{"compound": "Hf4CN3", "space_group": "P4/mmm, #123", "system": "V_C⁰, 32-site supercell, all Δμ = 0 relative to the elemental phases", "method": "r2SCAN+rVV10", "ΔEf [eV]": 2.1}
{"compound": "Ni2ZnAl2", "space_group": "P-3m1", "system": "neutral Ni vacancy, 30-atom cell, from the pure elements", "method": "SevenNet-l3i5 (machine-learned potential)", "ΔEf [eV]": 1.3}
{"compound": "NbTa2Hf2C5", "space_group": "I4/mmm, #139", "system": "V_Nb⁰, 50-site supercell, all Δμ = 0 relative to the elemental phases", "method": "HSE06", "remark": "doubtful: it includes the strain energy of another functional's geometry", "ΔEf [eV]": 5.9}
{"compound": "Co3IrSi2", "space_group": "Pmc2_1, #26", "system": "Si_Co⁰ (next to 4 Co, 4 Ir and 5 Si), 24-site supercell, all Δμ = 0 relative to the elemental phases", "method": "HSE06", "remark": "doubtful: it includes the strain energy of another functional's geometry", "ΔEf [eV]": 0.4}
{"compound": "CuAgK2F6", "space_group": "I4/mmm, #139", "system": "V_F⁰, 30-site supercell, all Δμ = 0 relative to the elemental phases", "method": "PBEsol", "ΔEf [eV]": 2.6}
{"compound": "NbZrCN", "space_group": "Pmm2, #25", "system": "V_Zr⁰ (next to 2 C and 4 N), 32-site supercell, all Δμ = 0 relative to the elemental phases", "method": "PBEsol", "ΔEf [eV]": 4.5}
{"compound": "ZnCoY2", "space_group": "Fm-3m, #225", "system": "Co_Zn⁰, 32-site supercell, all Δμ = 0 relative to the elemental phases", "method": "PET-OMat-S (machine-learned potential)", "ΔEf [eV]": 0.5}
{"compound": "Pd3IrSc4", "space_group": "P4/mmm, #123", "system": "V_Sc⁰ (next to 8 Pd and 6 Sc), 32-site supercell, all Δμ = 0 relative to the elemental phases", "method": "PBEsol", "remark": "doubtful", "ΔEf [eV]": 2.5}
{"compound": "Ni8HfY3", "space_group": "R3m, #160", "system": "V_Y⁰ (next to 3 Hf, 12 Ni and 1 Y), 36-site supercell, all Δμ = 0 relative to the elemental phases", "method": "r2SCAN+rVV10", "ΔEf [eV]": 0.6}
{"compound": "HfTaFe4", "space_group": "F-43m", "system": "neutral Hf vacancy, 24-atom cell, from the pure elements", "method": "mBEEF", "remark": "doubtful: it includes the strain energy of another functional's geometry", "ΔEf [eV]": 3.7}
{"compound": "Mg3Y3CuZnGa", "space_group": "P3", "system": "neutral Y vacancy, 27-atom cell, from the pure elements", "method": "WC", "remark": "doubtful: it includes the strain energy of another functional's geometry", "ΔEf [eV]": 3.3}
{"compound": "Rh12Zr3Sc", "space_group": "P4/mmm, #123", "system": "V_Rh⁰ (site 3 of 5), 32-site supercell, all Δμ = 0 relative to the elemental phases", "method": "PET-MAD-S 1.6 (machine-learned potential)", "ΔEf [eV]": 2.2}
{"compound": "RuCo2Cu", "space_group": "P4/mmm", "system": "neutral Co vacancy, 32-atom cell, from the pure elements", "method": "MACE-MPA-0 (machine-learned potential)", "ΔEf [eV]": 1.3}
{"compound": "Zr10AlSnSb4", "space_group": "C2", "system": "neutral Zr-on-Sb antisite, 32-atom cell, from the pure elements", "method": "LDA", "remark": "doubtful: it includes the strain energy of another functional's geometry", "ΔEf [eV]": 2.7}
{"compound": "MoVNb2", "space_group": "F-43m, #216", "system": "Mo_Nb⁰ (next to 4 Mo and 4 Nb), 32-site supercell, all Δμ = 0 relative to the elemental phases", "method": "PBEsol", "ΔEf [eV]": -0.3}
{"compound": "ZrHf4CN4", "space_group": "I4mm, #107", "system": "V_C⁰, 50-site supercell, all Δμ = 0 relative to the elemental phases", "method": "PBEsol", "ΔEf [eV]": 1.7}
{"compound": "SnCuPd", "space_group": "I4/mmm, #139", "system": "Sn_Pd⁰, 30-site supercell, all Δμ = 0 relative to the elemental phases", "method": "SevenNet-0 (machine-learned potential)", "ΔEf [eV]": 1.2}
{"compound": "Ge9Si2C", "space_group": "P3m1, #156", "system": "V_Ge⁰ (site 2 of 9), 48-site supercell, all Δμ = 0 relative to the elemental phases", "method": "PBEsol", "ΔEf [eV]": 2.5}
{"compound": "Ru7Nb2Ta2Ti3", "space_group": "Pm, #6", "system": "V_Ti⁰ (site 3 of 3), 28-site supercell, all Δμ = 0 relative to the elemental phases", "method": "PBEsol", "ΔEf [eV]": 3.2}
{"compound": "NbZn2Ga", "space_group": "P4/mmm", "system": "neutral Nb vacancy, 32-atom cell, from the pure elements", "method": "HSE06", "remark": "doubtful: it includes the strain energy of another functional's geometry", "ΔEf [eV]": 1.6}
{"compound": "GaAl2N2As", "space_group": "P3m1", "system": "neutral As vacancy (site 1 of 2), 48-atom cell, from the pure elements", "method": "LDA", "remark": "doubtful: it includes the strain energy of another functional's geometry", "ΔEf [eV]": -0.5}
{"compound": "AlFe6Ge", "space_group": "P-6m2, #187", "system": "Al_Fe⁰ (site 2 of 2), 24-site supercell, all Δμ = 0 relative to the elemental phases", "method": "HSE06", "remark": "doubtful: it includes the strain energy of another functional's geometry", "ΔEf [eV]": -0.1}
{"compound": "silicon monoarsenide", "system": "V_Si⁰ (site 2 of 3) in a sheet, As-rich environment, 36 atoms per supercell", "method": "HSE06", "remark": "doubtful: it includes the strain energy of another functional's geometry", "ΔEf [eV]": 2.1}
{"compound": "NiInGe", "space_group": "F-43m, #216", "system": "Ge_In⁰, 24-site supercell, all Δμ = 0 relative to the elemental phases", "method": "MACE-MPA-0 (machine-learned potential)", "ΔEf [eV]": -0.2}
{"compound": "Ga6PSb5", "space_group": "P3m1, #156", "system": "V_Ga⁰ (site 4 of 6), 36-site supercell, all Δμ = 0 relative to the elemental phases", "method": "vdW-DF2", "remark": "doubtful: it includes the strain energy of another functional's geometry", "ΔEf [eV]": 0.4}
{"compound": "SnGeSi2Se8", "space_group": "C2, #5", "system": "V_Se⁰ (site 3 of 4), 48-site supercell, all Δμ = 0 relative to the elemental phases", "method": "PBEsol", "ΔEf [eV]": 1.4}
{"compound": "Sc8C3Se3O", "space_group": "R-3m", "system": "neutral Sc interstitial, 30-atom cell, from the pure elements", "method": "PBEsol", "ΔEf [eV]": 2.4}
{"compound": "PdRuZr2", "space_group": "P4/mmm, #123", "system": "Ru_Zr⁰, 32-site supercell, all Δμ = 0 relative to the elemental phases", "method": "r2SCAN", "ΔEf [eV]": 1.0}
{"compound": "La8Ge5Bi", "space_group": "I-4, #82", "system": "V_La⁰ (10-fold site), 28-site supercell, all Δμ = 0 relative to the elemental phases", "method": "HSE06", "remark": "doubtful: it includes the strain energy of another functional's geometry", "ΔEf [eV]": 2.8}
{"compound": "SnY5Te4", "space_group": "I4/m, #87", "system": "V_Y⁰ (next to 1 Sn and 5 Te), 30-site supercell, all Δμ = 0 relative to the elemental phases", "method": "PBEsol", "ΔEf [eV]": 1.3}
{"compound": "In3Pd13", "space_group": "Amm2, #38", "system": "V_Pd⁰ (site 5 of 7), Pd-rich environment, 32 atoms per supercell", "method": "HSE06", "remark": "doubtful: it includes the strain energy of another functional's geometry", "ΔEf [eV]": 1.4}
{"compound": "Sn3CuAu", "space_group": "P-1, #2", "system": "Cu_Au⁰, 30-site supercell, all Δμ = 0 relative to the elemental phases", "method": "PBEsol", "ΔEf [eV]": 0.5}